DFT results

At the r²SCAN level, hexagonal WCu$_{5}$ (P$\bar{6}$2m) shows a mean atomic volume of 12 Å³ per atom. According to r²SCAN, KNa3Pt2H4 (P-4m2) has a mass per unit volume of 4.506 g/cm3, a mean nearest-neighbour (NN) spacing of 1.997 Å, a unit-cell parameter a of 5.011 Å, a c-axis lattice parameter of 7.370 Å and a mean Na-site bond distance (CN = 4) of 2.513 Å. According to PBEsol, triclinic Sr$_{2}$Sc$_{2}$Si$_{2}$PN$_{5}$ (P1) (remark: doubtful) has an electron effective mass m* of 2.01 m_e. At the r2SCAN+D3(BJ) level, trigonal CsLiAg$_{2}$Te$_{2}$ (P$\bar{3}$m1) shows a mean atomic volume of 29 Å³ per atom.